Computed values

## ordered Ge₀.₂₅Si₀.₇₅ (P4̄m2, #115), Sr_Ge, chemically ordered alloy
DD-RSH-CAM results
closest strontium–silicon distance, charge state +1: 2.91 angstrom
Δr(Sr) from the lattice site, q = +1: 1.13 angstrom
closest strontium–silicon distance, charge state 0: 2.96 angstrom
Δr(Sr) from the lattice site, q = 0: 1.11 angstrom
closest strontium–silicon distance, charge state -1: 3.01 angstrom
Δr(Sr) from the lattice site, q = -1: 1.10 angstrom

## 4H-SiC (P63mc), Sr on C's site, on the 2a site with 4 Si neighbours at a mean 1.89 Å
HSE06 results
closest strontium–silicon distance, charge state +1: 2.53 angstrom
Δr(Sr) from the lattice site, q = +1: 0.90 angstrom
closest strontium–carbon distance, charge state -1: 2.51 angstrom
Δr(Sr) from the lattice site, q = -1: 0.89 angstrom